Simulation summary

BiSb3Te6 (#8) by r2SCAN+rVV10 (remark: doubtful: it includes the strain energy of another functional's geometry) => energy of formation -0.15 eV per atom
InAuPd2 (#123) by r2SCAN => energy of formation -0.48 eV per atom
ZrTi2Si2 (P4/mbm) by vdW-DF-cx (remark: doubtful: it includes the strain energy of another functional's geometry) => energy of formation -0.81 eV per atom
PbMg2Se4 (#121) by MS-PBEl => energy of formation -0.74 eV per atom
Sn2AuAg2 (#156) by PBEsol => energy of formation -0.01 eV per atom
TlAgCs2Cl5F (#107) by r2SCAN+SOC => energy of formation -1.60 eV per atom
Cd3BeTe4 (#215) by BEEF-vdW => energy of formation -0.38 eV per atom
Ni2CuGa (I-4m2) by PBEsol => energy of formation -0.24 eV per atom
inverse Heusler Fe2CoSi (F-43m) by AM05 => energy of formation -0.45 eV per atom
AgCuV3 (#63) by rev-vdW-DF2 (remark: doubtful: it includes the strain energy of another functional's geometry) => energy of formation 0.13 eV per atom
CuRhZrSc (#216) by r2SCAN => energy of formation -0.57 eV per atom
Sn7STe6 (R-3m) by WC (remark: doubtful: it includes the strain energy of another functional's geometry) => energy of formation -0.36 eV per atom